Simulation summary

compound  space group  system  method  result
Ag2SiTe3  Cc  -  r2SCAN+rVV10  rms displacement along one axis at 298 K (Ag) 0.207 Å; rms displacement along one axis at 298 K (Si) 0.121 Å; rms displacement along one axis at 298 K (Te) 0.148 Å
Hf3SiO8  I-42m  Nb_Hf center, 4d position, fractional coordinates 0, 0.5, 0.25  r2SCAN with HSE06 band edges  transition level above valence band (+1/0) 4.05 eV; transition level below conduction band (+1/0) 2.26 eV; transition level above valence band (0/-1) 4.65 eV; transition level below conduction band (0/-1) 1.67 eV; transition level above valence band (-1/-3) 6.00 eV; transition level below conduction band (-1/-3) 0.31 eV
Bi2Te3 on In2Se3-oct  -  -  r2SCAN+rVV10 with HSE06 band edges  electron barrier from the lower sheet into the upper 0.123 eV
Ta4FePt  P4/mcc  -  r2SCAN+SOC  orbital moments (spins along c, Fe) 0.055 μB; orbital moments (spins along c, Pt) 0.012 μB